Simulation summary

Within r2SCAN+U, CsNa2CrO4 (I-42m, no. 121) is found to have a magnitude of the Na quadrupole coupling constant of 4.13 MHz, a highest nuclear quadrupole resonance frequency of sodium of 2.06 MHz, a zz component of the Cr electric-field-gradient tensor in its principal axis system of 8.47 ×10²¹ V/m², a η of the EFG at Cr of 0.00, a magnitude of the Cr quadrupole coupling constant of 30.7 MHz and a highest nuclear quadrupole resonance frequency of chromium of 15.4 MHz. Rb6Au3ICl2 (C2/m, no. 12) was studied in r2SCAN+rVV10, where its magnitude of the Cl quadrupole coupling constant equals 0.651 MHz and its highest nuclear quadrupole resonance frequency of chlorine equals 0.350 MHz. Within r2SCAN+rVV10, Rb5SI2Br (Cmcm, no. 63) is found to have a magnitude of the I quadrupole coupling constant of 49.9 MHz, a highest nuclear quadrupole resonance frequency of iodine of 14.2 MHz, a zz component of the Br electric-field-gradient tensor in its principal axis system of -2.36 ×10²¹ V/m², a η of the EFG at Br of 0.10, a magnitude of the Br quadrupole coupling constant of 17.6 MHz and a highest nuclear quadrupole resonance frequency of bromine of 8.84 MHz. Within r2SCAN+U, SrLaCuRuO6 (Pc) is found to have a magnitude of the La quadrupole coupling constant of 53.7 MHz, a highest nuclear quadrupole resonance frequency of lanthanum of 11.2 MHz, a zz component of the Cu electric-field-gradient tensor in its principal axis system of 22.6 ×10²¹ V/m², a η of the EFG at Cu of 0.01, a magnitude of the Cu quadrupole coupling constant of 120 MHz and a highest nuclear quadrupole resonance frequency of copper of 60.1 MHz. Within r2SCAN meta-GGA, CaNi2GeSi (I4mm, no. 107) is found to have a magnitude of the Ni quadrupole coupling constant of 0.754 MHz, a highest nuclear quadrupole resonance frequency of nickel of 0.399 MHz, a zz component of the Ge electric-field-gradient tensor in its principal axis system of 5.60 ×10²¹ V/m², a η of the EFG at Ge of 0.00, a magnitude of the Ge quadrupole coupling constant of 26.5 MHz and a highest nuclear quadrupole resonance frequency of germanium of 4.42 MHz. NbCrSi (Pnma) was studied in r2SCAN meta-GGA, where its magnitude of the Cr quadrupole coupling constant equals 7.95 MHz, its highest nuclear quadrupole resonance frequency of chromium equals 4.13 MHz, its zz component of the Si electric-field-gradient tensor in its principal axis system equals -0.70 ×10²¹ V/m² and its η of the EFG at Si equals 0.40. CsCeScS5 (Cmcm, no. 63) was studied in r2SCAN+rVV10, where its magnitude of the Sc quadrupole coupling constant equals 6.65 MHz and its highest nuclear quadrupole resonance frequency of scandium equals 1.40 MHz. Within r2SCAN+rVV10, C10H7Cl2NO (P-1, no. 2) is found to have a magnitude of the N quadrupole coupling constant of 4.46 MHz and a highest nuclear quadrupole resonance frequency of nitrogen of 3.44 MHz. Within r2SCAN meta-GGA, ZrAu6Al2 (P-3m1) is found to have a magnitude of the Al quadrupole coupling constant of 5.74 MHz and a highest nuclear quadrupole resonance frequency of aluminum of 1.72 MHz. Ba6Se3SBr2 (C2/m) was studied in r2SCAN+rVV10, where its magnitude of the Br quadrupole coupling constant equals 10.5 MHz and its highest nuclear quadrupole resonance frequency of bromine equals 5.25 MHz. Within r2SCAN meta-GGA, La2Cu7Al (P-4m2, no. 115) is found to have a magnitude of the Al quadrupole coupling constant of 4.04 MHz and a highest nuclear quadrupole resonance frequency of aluminum of 1.21 MHz. CsRb2AlS3 (C2/m, no. 12) was studied in r2SCAN+rVV10, where its magnitude of the Al quadrupole coupling constant equals 6.99 MHz and its highest nuclear quadrupole resonance frequency of aluminum equals 1.99 MHz. Within r2SCAN+rVV10, CsZnScS3 (Cmcm) is found to have a magnitude of the Zn quadrupole coupling constant of 10.6 MHz, a highest nuclear quadrupole resonance frequency of zinc of 3.18 MHz, a zz component of the Sc electric-field-gradient tensor in its principal axis system of 2.07 ×10²¹ V/m², a η of the EFG at Sc of 0.27, a magnitude of the Sc quadrupole coupling constant of 11.0 MHz and a highest nuclear quadrupole resonance frequency of scandium of 2.34 MHz. Within r2SCAN meta-GGA, Li2Mg2(SO4)3 (Pbcn, no. 60) is found to have a magnitude of the Mg quadrupole coupling constant of 1.20 MHz and a highest nuclear quadrupole resonance frequency of magnesium of 0.345 MHz. Ac2RhBr (R-3m, no. 166) was studied in r2SCAN+rVV10, where its magnitude of the Br quadrupole coupling constant equals 16.3 MHz and its highest nuclear quadrupole resonance frequency of bromine equals 8.14 MHz. Within r2SCAN meta-GGA, Zn2VIO7 (Pc) is found to have a magnitude of the I quadrupole coupling constant of 904 MHz and a highest nuclear quadrupole resonance frequency of iodine of 271 MHz. Sr2Au4ZnAl3 (P-4m2) was studied in r2SCAN meta-GGA, where its magnitude of the Zn quadrupole coupling constant equals 11.3 MHz and its highest nuclear quadrupole resonance frequency of zinc equals 3.40 MHz. YScCo2Al (Imm2) was studied in r2SCAN meta-GGA, where its magnitude of the Al quadrupole coupling constant equals 10.8 MHz and its highest nuclear quadrupole resonance frequency of aluminum equals 2.99 MHz. Ti3Ru4Al (I4/mmm, no. 139) was studied in r2SCAN meta-GGA, where its magnitude of the Al quadrupole coupling constant equals 0.618 MHz and its highest nuclear quadrupole resonance frequency of aluminum equals 0.185 MHz. Within r2SCAN meta-GGA, La2VAgN (P4/mmm) is found to have a magnitude of the N quadrupole coupling constant of 1.87 MHz and a highest nuclear quadrupole resonance frequency of nitrogen of 1.40 MHz. Within r2SCAN meta-GGA, TiCr2Ni9 (P4/mmm, no. 123) is found to have a magnitude of the Cr quadrupole coupling constant of 0.201 MHz and a highest nuclear quadrupole resonance frequency of chromium of 0.101 MHz. Within r2SCAN+rVV10, Ba3Cu2Zn2Sb4 (P-3m1, no. 164) is found to have a magnitude of the Zn quadrupole coupling constant of 3.05 MHz and a highest nuclear quadrupole resonance frequency of zinc of 0.914 MHz. Within r2SCAN meta-GGA, CaB2TeO6 (R-3) is found to have a magnitude of the O quadrupole coupling constant of 4.40 MHz and a highest nuclear quadrupole resonance frequency of oxygen of 1.17 MHz. Hf2ZrS (Cmcm, no. 63) was studied in r2SCAN meta-GGA, where its magnitude of the Zr quadrupole coupling constant equals 47.2 MHz, its highest nuclear quadrupole resonance frequency of zirconium equals 14.1 MHz, its zz component of the S electric-field-gradient tensor in its principal axis system equals 1.73 ×10²¹ V/m², its η of the EFG at S equals 0.84, its magnitude of the S quadrupole coupling constant equals 2.91 MHz and its highest nuclear quadrupole resonance frequency of sulfur equals 1.62 MHz. SrLaAu3 (Cmcm, no. 63) was studied in r2SCAN meta-GGA, where its magnitude of the La quadrupole coupling constant equals 14.2 MHz and its highest nuclear quadrupole resonance frequency of lanthanum equals 2.90 MHz. Within r2SCAN meta-GGA, Sr2Pt3CuGe4 (P-4m2) is found to have a magnitude of the Cu quadrupole coupling constant of 6.50 MHz and a highest nuclear quadrupole resonance frequency of copper of 3.25 MHz. Sr4BiAsO (I4mm, no. 107) was studied in r2SCAN+rVV10, where its magnitude of the As quadrupole coupling constant equals 23.6 MHz, its highest nuclear quadrupole resonance frequency of arsenic equals 11.8 MHz, its zz component of the O electric-field-gradient tensor in its principal axis system equals 2.48 ×10²¹ V/m², its η of the EFG at O equals 0.00, its magnitude of the O quadrupole coupling constant equals 1.54 MHz and its highest nuclear quadrupole resonance frequency of oxygen equals 0.461 MHz. Fe2Ru4GaAl (P4/mmm, no. 123) was studied in r2SCAN meta-GGA, where its magnitude of the Ga quadrupole coupling constant equals 1.44 MHz, its highest nuclear quadrupole resonance frequency of gallium equals 0.743 MHz, its zz component of the Al electric-field-gradient tensor in its principal axis system equals 0.11 ×10²¹ V/m², its η of the EFG at Al equals 0.61, its magnitude of the Al quadrupole coupling constant equals 0.401 MHz and its highest nuclear quadrupole resonance frequency of aluminum equals 0.113 MHz. Within r2SCAN+rVV10, CaLaCuTe2Se (Cmcm, no. 63) is found to have a magnitude of the La quadrupole coupling constant of 13.0 MHz, a highest nuclear quadrupole resonance frequency of lanthanum of 2.78 MHz, a zz component of the Cu electric-field-gradient tensor in its principal axis system of -0.73 ×10²¹ V/m², a η of the EFG at Cu of 0.44, a magnitude of the Cu quadrupole coupling constant of 3.90 MHz and a highest nuclear quadrupole resonance frequency of copper of 2.01 MHz. Within r2SCAN meta-GGA, NbRu3Ga2 (P4/mmm) is found to have a magnitude of the Ga quadrupole coupling constant of 4.70 MHz and a highest nuclear quadrupole resonance frequency of gallium of 2.35 MHz. BaNi2Al (Pmmn) was studied in r2SCAN meta-GGA, where its magnitude of the Ni quadrupole coupling constant equals 17.6 MHz, its highest nuclear quadrupole resonance frequency of nickel equals 9.16 MHz, its zz component of the Al electric-field-gradient tensor in its principal axis system equals 3.79 ×10²¹ V/m², its η of the EFG at Al equals 0.16, its magnitude of the Al quadrupole coupling constant equals 13.4 MHz and its highest nuclear quadrupole resonance frequency of aluminum equals 4.01 MHz. Within r2SCAN+rVV10, NaInPaCl6 (P-31c, no. 163) is found to have a magnitude of the In quadrupole coupling constant of 7.03 MHz, a highest nuclear quadrupole resonance frequency of indium of 1.17 MHz, a zz component of the Cl electric-field-gradient tensor in its principal axis system of 3.35 ×10²¹ V/m², a η of the EFG at Cl of 0.75, a magnitude of the Cl quadrupole coupling constant of 6.62 MHz and a highest nuclear quadrupole resonance frequency of chlorine of 3.61 MHz.